Computed values

DFT (r2SCAN) gives WHfO₄ in Imm2, No. 44 (at the lattice parameters of WTiO₄) an average DOS within approximately ±0.2 eV of the Fermi level of 0.247 states/eV per atom.
hybrid DFT (HSE06) gives Sr₂Y in I4/mmm, No. 139 (remark: doubtful: it includes the strain energy of another functional's geometry) an E_form of 0.25 eV atom⁻¹.